compound	case	method	remark	initial-state Bader charge of Si (no core hole) [e]	final-state Bader charge of Si, including the core-hole charge [e]	extra electrons in the adsorbate's Bader volumes with the core hole relative to the ground state (overestimate of charge transfer)
amorphous InGaZnO4 surface with OH at an areal density of 6.9 nm⁻²	Si atom (in Cl5Si2; bonded to 2 Cl and Si, and to O of the surface) of reacted Si2Cl6 (split into Cl5Si2 (on O) and Cl (on Ga)), surface concentration Γ = 0.86 nm⁻²	r2SCAN on r2SCAN+rVV10 geometries	one small patch, and a learned potential made the glass; the surface is metastable, as it has a lower form; other products may be lower	2.35	1.67	0.30